Calculated properties

We ran ωB97X-D3(BJ) on gaseous Sb(SiMe3)2⁻ (singlet, anion of: bis(trimethylsilyl)antimony) and found that its distance from central Sb to ligand Si is 2.484 Å and its angle between two Sb–Si bonds is 94 deg.
We ran ωB97X-D3(BJ) on gaseous Sb(SiH3)2 (name: bis(silyl)antimony) and found that its distance from central Sb to ligand Si is 2.527 Å and its angle between two Sb–Si bonds is 86 deg.